HSE predicts that aragonite-type LaBO3 (temperature: 150) has a lattice contribution to the thermal conductivity at 150 K, maximum over all directions (Boltzmann transport, HSE06) of 6.86 W/(m K), a mean phonon thermal conductivity κ_ph at 150 K for isotopically pure material (Boltzmann transport, HSE06) of 6.75 W/(m K), a HSE06-BTE ratio of four-phonon to total scattering for heat-conducting modes at T = 150 K of 4.3 %, a phonon mean free path at 50% cumulative lattice thermal conductivity at 150 K (BTE, HSE06) of 41.4 nm, an aa component of the lattice thermal conductivity tensor at 150 K (phonon Boltzmann equation, DFT-HSE06) of 6.86 W/(m K) and a HSE06-BTE κ_l ∥ b at 150 K of 6.30 W/(m K).